Q: What does r2SCAN+rVV10 give for K2Pd3Se4 [Fddd, No. 70]?
A: The volume is 25 Å³ per atom.

Task: estimate the DFT-HSE06 result for TiW2O8 [P2/c, No. 13].
Answer: volume 12 Å³ per atom

Q: What does PBE0 give for BaMgPF [P4/nmm, No. 129]?
A: The volume is 22 Å³ per atom.

Q: What does DFT-r2SCAN give for Ba2Sn3S8 [C2/m]?
A: The volume is 28 Å³ per atom.

Q: What does r2SCAN+rVV10 give for Mg6Se5S [C2/m, No. 12]?
A: The volume is 20 Å³ per atom.

Q: What does DFT-r2SCAN give for Ru2FeSi [Fm-3m]?
A: The volume is 13 Å³ per atom.

Task: estimate the DFT-r2SCAN result for Co3NiSi8 [Pm-3m, No. 221].
Answer: volume 13 Å³ per atom

Task: estimate the DFT-r2SCAN result for Nb8Rh [I4/mmm, No. 139].
Answer: volume 17 Å³ per atom